PBEsol run on WMoO6 (P4/mmm, #123), at a pressure of 5 GPa finished: cell parameter a = 3.774 Å, unit-cell parameter c = 7.547 Å, volumetric mass density = 5.805 g/cc, average nearest-neighbor distance ⟨dNN⟩ = 1.885 Å, min. O–1NN distance = 1.881 Å, longest center-to-vertex distance in the O coordination polyhedron = 1.892 Å
PBE run on AgCu3Ni2Sn2 (R3m), at 10 GPa finished: cell parameter a = 4.272 Å, unit-cell parameter c = 20.99 Å, volumetric mass density = 9.810 g/cc, average nearest-neighbor distance ⟨dNN⟩ = 2.556 Å, min. Sn–1NN distance = 2.551 Å, longest center-to-vertex distance in the Sn coordination polyhedron = 3.147 Å
PBE run on W2Se3S, nanosheet, +1% uniaxial strain along the shortest lattice vector finished: cell parameter a = 6.635 Å, b-axis lattice constant = 11.36 Å, average nearest-neighbor distance ⟨dNN⟩ = 2.482 Å, out-of-plane distance between the outermost atoms = 3.441 Å, min. W–1NN distance = 2.412 Å, longest center-to-vertex distance in the W coordination polyhedron = 2.561 Å
PBE run on AlAg (C2/m, #12), biaxial ε∥ = +1%, (100) plane finished: cell parameter a = 9.596 Å, b-axis lattice constant = 2.969 Å, unit-cell parameter c = 4.830 Å, volumetric mass density = 6.571 g/cc, average nearest-neighbor distance ⟨dNN⟩ = 2.766 Å, min. Ag–1NN distance = 2.766 Å
PBE run on NaFeNb2O6 (P4/mmm, #123), at a pressure of 5 GPa finished: cell parameter a = 3.938 Å, unit-cell parameter c = 7.873 Å, volumetric mass density = 4.905 g/cc, average nearest-neighbor distance ⟨dNN⟩ = 2.128 Å, min. Fe–1NN distance = 2.747 Å, longest center-to-vertex distance in the Fe coordination polyhedron = 2.784 Å
PBEsol run on LiMn2O3 (C2/c, #15) (remark: not the ground state) finished: cell parameter a = 5.345 Å, b-axis lattice constant = 8.527 Å, unit-cell parameter c = 9.790 Å, volumetric mass density = 4.929 g/cc, average nearest-neighbor distance ⟨dNN⟩ = 1.989 Å, β (conventional cell) = 95.43 deg
PBE run on Mg3ZnO4 (R-3m), +1% uniaxial strain along [0001] finished: cell parameter a = 3.020 Å, unit-cell parameter c = 29.88 Å, volumetric mass density = 4.271 g/cc, average nearest-neighbor distance ⟨dNN⟩ = 2.134 Å, min. O–1NN distance = 2.121 Å, longest center-to-vertex distance in the O coordination polyhedron = 2.171 Å
PBEsol run on Pt2Ge (P63/mmc, #194) finished: cell parameter a = 4.194 Å, unit-cell parameter c = 6.003 Å, volumetric mass density = 16.80 g/cc, average nearest-neighbor distance ⟨dNN⟩ = 2.564 Å